defect complex of an oxygen vacancy and an added nitrogen atom near the a-Al₂O₃/a-InGaZn₄O₇ heterointerface, 1.0 Å deep in a-InGaZn₄O₇, measured from interface 1 by HISS (remark: one site in one model; a metastable level in HSE06; a nearby site is lower; a lower state of another sort isn't counted; includes a wider rearrangement of the stack; an unsure charge correction; the same calculation in HSE06 missed its lab check) → thermodynamic transition level ε(+5/+4) relative to the valence band maximum of amorphous InGaZn₄O₇ 1.45 eV
Zn_Hf defect near the interface between amorphous HfO₂ and the amorphous InGaZn₄O₇ beneath it, d = 1.0 Å from interface 2 into a-HfO₂, local coordination 7 × O by r2SCAN (remark: one site in one model; a metastable level in HSE06; not converged with the cell's size; the same calculation in HSE06 missed its lab check) → thermodynamic transition level ε(-1/-2) relative to the valence band maximum of amorphous InGaZn₄O₇ 0.65 eV